Computed values

Fd-3m ZnAl2O4(100)/Pm-3m SrTiO3(100) heterointerface, fit 2
functional: r2SCAN+rVV10 with HSE06 band edges
valence band offset of ZnAl2O4 with respect to SrTiO3: -0.802 eV
conduction band offset of ZnAl2O4 with respect to SrTiO3: 1.90 eV

F-43m InP(110) on Fd-3m C(110)
functional: r2SCAN+rVV10 with HSE06 band edges
valence band offset of InP with respect to C: -0.229 eV
conduction band offset of InP with respect to C: -4.15 eV

Pmn21 AgCd2GaS4(110) on P63mc ZnO(0001)A, fit 2
functional: r2SCAN+rVV10 with HSE06 band edges
valence band offset of AgCd2GaS4 with respect to ZnO: 0.887 eV
conduction band offset of AgCd2GaS4 with respect to ZnO: 0.592 eV

P-3m1 Nd2O2Se(01-11)/Fd-3m Si(100) heterointerface, fit 4
functional: r2SCAN+rVV10 with HSE06 band edges
remark: 4f levels left out
valence band offset of Nd2O2Se with respect to Si: -1.51 eV
conduction band offset of Nd2O2Se with respect to Si: 0.356 eV

R-3m RbTbS2(10-14)/Fm-3m Mg2Si(110) heterointerface, fit 2
functional: r2SCAN+rVV10 with HSE06 band edges
remark: 4f levels left out
valence band offset of RbTbS2 with respect to Mg2Si: -2.50 eV
conduction band offset of RbTbS2 with respect to Mg2Si: 0.0897 eV

R-3m TlSbTe2(01-12)/F-43m InP(110) heterointerface
functional: r2SCAN+rVV10 with HSE06 band edges
valence band offset of TlSbTe2 with respect to InP: 0.938 eV
conduction band offset of TlSbTe2 with respect to InP: -0.333 eV

Fd-3m Gd2Ti2O7(100)/Fm-3m SrO(100) heterointerface
functional: r2SCAN+rVV10 with HSE06 band edges
remark: 4f levels left out
valence band offset of Gd2Ti2O7 with respect to SrO: -0.680 eV
conduction band offset of Gd2Ti2O7 with respect to SrO: -0.964 eV

P42/mnm GeO2(110)/R-3m SrCN2(01-12) heterointerface, fit 2
functional: r2SCAN+rVV10 with HSE06 band edges
valence band offset of GeO2 with respect to SrCN2: -1.48 eV
conduction band offset of GeO2 with respect to SrCN2: -2.14 eV